cubic strontium tin oxide in Pm-3m, no. 221, +3% biaxial strain parallel to (111), zero out-of-plane strain by DFT (PBEsol) → total energy per atom referenced to zero strain 25.26 meV/atom, average in-plane stress (σxx + σyy)/2 (tensile > 0) 9.667 GPa
nickel monogermanide (NiGe) in P213, no. 198, uniaxial strain ∥ [111]: +2%, transverse dimensions constant by PET-MAD-S 1.6 (machine-learned potential) → total energy per atom referenced to zero strain 2.159 meV/atom, uniaxial normal stress (compression negative) 2.695 GPa
TiSiGe in Fdd2, +1% uniaxial strain along [100] by DFT-LDA (remark: doubtful) → total energy per atom referenced to zero strain 0.955 meV/atom
Hg2 Po1 Te1 in P4/mmm, no. 123, uniaxial strain ∥ [110]: +3%, transverse dimensions constant by HSE06 hybrid DFT (remark: doubtful) → total energy per atom referenced to zero strain 6.799 meV/atom
monoclinic copper germanium sulphide, (100) in-plane biaxial strain of -2% by r2SCAN meta-GGA (remark: doubtful: two programs disagree under PBEsol) → total energy per atom referenced to zero strain 8.254 meV/atom
N4 Ti3 V1 in Cmmm, no. 65, (001) in-plane biaxial strain of -2.25% by PET-OMAD-S (machine-learned potential) → total energy per atom referenced to zero strain 15.01 meV/atom, average in-plane stress (σxx + σyy)/2 (tensile > 0) -12.10 GPa
As1 Ga2 In2 N3 in P3m1, no. 156, uniaxial [0001] strain of -0.8% by PET-OMAD-S (machine-learned potential) → total energy per atom referenced to zero strain 0.479 meV/atom, uniaxial normal stress (compression negative) -1.248 GPa
RuIn3 in P42/mnm, +0.75% biaxial strain in the (110) plane by r2SCAN meta-GGA → total energy per atom referenced to zero strain 1.318 meV/atom, average in-plane stress (σxx + σyy)/2 (tensile > 0) 1.276 GPa
O4 Pt1 Sn1 in Cmmm, no. 65, (100) in-plane biaxial strain of +1.5% by r2SCAN meta-GGA → total energy per atom referenced to zero strain 9.252 meV/atom, average in-plane stress (σxx + σyy)/2 (tensile > 0) 8.289 GPa
Cd2 S2 Te1 Zn1 in P3m1, no. 156, uniaxial strain ∥ [1-100]: +1.5%, transverse dimensions constant by DFT-LDA → total energy per atom referenced to zero strain 1.547 meV/atom, uniaxial normal stress (compression negative) 1.352 GPa
Al4 N5 Sc1 in Immm, no. 71, (001) in-plane biaxial strain of -3.6% by MACE-MPA-0 (machine-learned potential) → total energy per atom referenced to zero strain 40.80 meV/atom, average in-plane stress (σxx + σyy)/2 (tensile > 0) -21.22 GPa
Hg1 Mg2 S2 Te1 in P3m1, no. 156, uniaxial [0001] strain of -0.5% by DFT (PBEsol) → total energy per atom referenced to zero strain 0.118 meV/atom, uniaxial normal stress (compression negative) -0.275 GPa
Ta3W2Mo3 in Pmmm, +1% biaxial strain in the (001) plane by MACE-MPA-0 (machine-learned potential) → total energy per atom referenced to zero strain 5.479 meV/atom, average in-plane stress (σxx + σyy)/2 (tensile > 0) 5.173 GPa
Mn1 Ni4 Pt3 in P4/mmm, no. 123, (001) in-plane biaxial strain of +1% by PET-OMat-S (machine-learned potential) (remark: not the ground state) → total energy per atom referenced to zero strain 1.696 meV/atom, average in-plane stress (σxx + σyy)/2 (tensile > 0) 2.021 GPa
B2 Co2 La1 in I4/mmm, no. 139, uniaxial [001] strain of +3% by PET-MAD-S 1.6 (machine-learned potential) → total energy per atom referenced to zero strain 6.635 meV/atom, uniaxial normal stress (compression negative) 5.296 GPa
TiAlO3 in R-3, +1% biaxial strain in the (0001) plane by MACE-MPA-0 (machine-learned potential) → total energy per atom referenced to zero strain 2.313 meV/atom, average in-plane stress (σxx + σyy)/2 (tensile > 0) 3.756 GPa